First-principles data

formula; space group; theory; result
KInBi2; I4/mcm; r²SCAN+rVV10; "density 7.37 g cm⁻³; cohesive energy E_c 2.35 eV atom⁻¹; electronic DOS g(E_F) 0.482 per eV per atom"
Zr4ONCl4; P-3m1; DFT-r2SCAN; in-plane ⟨ω_p⟩ (r2SCAN) 4.41 eV
YThZr; I4mm; DFT-r2SCAN; total magnetic moment per atom 0.00 μB per atom
BeTiO3; Pmc21; DD-r²SCANH; lowest direct band-to-band transition energy minus band gap in DD-r2SCANH 0.04 eV
LiRhAs; Pnma; DFT-r2SCAN; "frequency of the lowest-lying optical mode 72 cm⁻¹; highest Γ-point phonon frequency without LO–TO splitting 350 cm⁻¹; RMS phonon frequency 223 cm⁻¹"
YZrAs2; R-3m; isotropic Eliashberg theory in PBEsol; superconducting T_c within the isotropic approximation to Eliashberg theory 0.4 K
LiAg2; P-3m1; r²SCAN+rVV10; cell volume per atom 16.2 A^3/atom
Sn6TaOF15; Cc; DFT-HSE06; computed band gap 4.52 eV
Y5In2As; Ama2; r²SCAN, from the Fermi surface; mean free-carrier plasma frequency ω_pl 0.87 eV
Hf3Tc3BeGe2; P-62m; anisotropic Eliashberg theory in r²SCAN; superconducting transition temperature from anisotropic Eliashberg theory with the r2SCAN functional 0.9 K
BaSr3Pt2; P-3m1; DFT-r2SCAN; E_f -0.68 eV atom⁻¹
TbSc4S5; I4/m; linear response in r²SCAN; electron-phonon interaction constant λ 1.00